{"formula": "W2Mo", "sg": "I4/mmm", "xc": "HSE06 hybrid DFT", "theoretical electronic band gap [eV]": 0.00}
{"formula": "Cu2GaAlTe4 (copper gallium aluminum telluride)", "sg": "I-42m, no. 121", "case": "Hg dopant on a Cu site (Hg_Cu), 1 in 8", "xc": "r2SCAN meta-GGA", "unit-cell edge length a [angstrom]": 6.137, "c [angstrom]": 12.01, "doped-site bond distance d_avg, averaged over the 4 nearest neighbours [angstrom]": 2.804, "relative change in mean atomic volume [%]": 3.190}
{"formula": "RuB2", "sg": "Pmmn", "case": "Ge substituting for Ru, 1 in 8", "xc": "MS1", "density of states within about 0.4 eV of the Fermi energy [states/eV per atom]": 0.259}
{"formula": "Zr6Si2O15F", "sg": "P1, no. 1", "case": "middle pair", "xc": "r2SCAN meta-GGA", "theoretical max. energy gap near E_F [eV]": 3.838, "theoretical energy separation between the highest filled and lowest empty states [eV]": 0.254}
{"formula": "HgZnSTe", "sg": "P2, no. 3", "case": "As dopant on a Te site (As_Te) (next to 1 Hg and 3 Zn), 1 in 6", "xc": "MACE-MPA-0+D3(BJ) (machine-learned potential)", "substitution energy E_sub [eV]": 0.80}
{"formula": "α-BaZrP2O8", "case": "N dopant on an O site (N_O) (site 3 of 3), 1 in 24", "xc": "r2SCAN+D3(BJ)", "net spin magnetisation per cell [μB]": 1, "largest local spin magnetic moment μ_spin [μB]": 0.558}
{"formula": "Bi2Sb4SeTe8", "case": "sheet", "xc": "r2SCAN meta-GGA", "remark": "doubtful", "electron affinity (EA) [eV]": 4.28}
{"formula": "LT-TiPtGe", "case": "Na dopant on a Ti site (Na_Ti), 1 in 8", "xc": "DFT (PBEsol)", "theoretical max. energy gap near E_F [eV]": 0.633, "theoretical energy separation between the highest filled and lowest empty states [eV]": 0.000}
{"formula": "ScCuB (scandium copper boride)", "sg": "Cmcm, no. 63", "case": "neutral Cu vacancy defect (v_Cu), 30-atom cell, from the pure elements", "xc": "HSE06 hybrid DFT", "remark": "doubtful: it includes the strain energy of another functional's geometry", "defect formation enthalpy ΔH_f [eV]": 1.29}
{"formula": "Fe5Si (iron silicide)", "sg": "P4/mmm, no. 123", "case": "(101)-oriented surface, 10.6 Å film", "xc": "r2SCAN meta-GGA", "density of states within about 0.2 eV of the Fermi energy [states/eV per atom]": 0.598, "spin polarization ratio near the Fermi energy [%]": -44.41, "largest local spin magnetic moment μ_spin [μB]": 3.055}
{"formula": "FeCoNi4 intermetallic", "sg": "Pmm2, no. 25", "case": "(110)-oriented surface, 6.0 Å film", "xc": "r2SCAN meta-GGA", "remark": "doubtful", "spin polarization ratio near the Fermi energy [%]": -76.94}
{"formula": "NaAlSe2 (sodium aluminum selenide)", "sg": "I-42d, no. 122", "case": "neutral Se vacancy defect (v_Se), 32-atom cell", "xc": "r2SCAN+D3(BJ)-ATM", "theoretical max. energy gap near E_F [eV]": 2.910, "theoretical energy separation between the highest filled and lowest empty states [eV]": 2.910}
{"formula": "V3Mo3Si2", "sg": "R32", "case": "(10-10) surface, 5.8 Å film", "xc": "r2SCAN meta-GGA", "average nearest-neighbor distance [angstrom]": 2.427, "extent of the slab's atomic coordinates along the surface normal [angstrom]": 4.496, "closest atom–atom distance [angstrom]": 2.336}
{"formula": "Mg2YPd4Al intermetallic", "sg": "R-3m, no. 166", "xc": "PET-OMAD-S (machine-learned potential)", "lowest optical phonon frequency at Γ (imaginary shown as negative) [cm^-1]": 75.55}
{"formula": "ordered Hf1.5Zr0.5O", "sg": "C2/m, no. 12", "xc": "MACE-MPA-0 (machine-learned potential)", "θ_D from the mean sound velocity [K]": 357.6}
{"formula": "Y3Zn2Si4 (yttrium zinc silicide)", "sg": "C2/m, no. 12", "xc": "r2SCAN+D3(BJ)", "theoretical electronic band gap [eV]": 0.00}
{"formula": "In2Ga2SSe3", "sg": "P3m1", "case": "Zn substituting for In (next to 1 In and 3 S), 1 in 8", "xc": "r2SCAN+rVV10", "remark": "doubtful: it includes the strain energy of another functional's geometry", "substitution energy E_sub [eV]": 0.64}
{"formula": "InGa2Al2N5", "sg": "I4mm", "case": "(110) surface, 4.3 Å film", "xc": "HSE12", "theoretical lowest direct bandgap [eV]": 2.508}
{"formula": "La2Pt3AgGe4", "sg": "C222", "case": "Sb substituting for Ge (site 3 of 3), 1 in 12", "xc": "DFT-LDA", "density of states within about 0.4 eV of the Fermi energy [states/eV per atom]": 0.446}
{"formula": "V2MoCr intermetallic", "sg": "P4/mmm, no. 123", "xc": "r2SCAN meta-GGA", "unit-cell edge length a [angstrom]": 2.979, "c [angstrom]": 5.967}
{"formula": "HfCo3Al2 intermetallic", "sg": "P-3m1, no. 164", "case": "neutral Hf vacancy defect (v_Hf), 36-atom cell", "xc": "r2SCAN meta-GGA", "remark": "doubtful", "average outward displacement of the defect's nearest neighbors [angstrom]": -0.110, "maximum atomic displacement in the host lattice [angstrom]": 0.124}
{"formula": "K4InBr5 (potassium indium bromide)", "sg": "I4/m, no. 87", "case": "(001)-oriented surface, 13.1 Å film", "xc": "PBEsol+D3", "IP [eV]": 5.13}
{"formula": "FeCo5Al6 intermetallic", "sg": "Cmmm, no. 65", "case": "(010)-oriented surface, 6.0 Å film", "xc": "PBEsol+SOC", "density of states within about 0.2 eV of the Fermi energy [states/eV per atom]": 1.027, "largest local spin magnetic moment μ_spin [μB]": 1.678, "largest orbital moment magnitude on any atom [μB]": 0.076}
{"formula": "Sr2GaTaO6", "sg": "Fm-3m", "case": "neutral O vacancy, 40-atom cell, from the pure elements", "xc": "MS-PBEl", "remark": "doubtful: it includes the strain energy of another functional's geometry", "defect formation enthalpy ΔH_f [eV]": 5.18}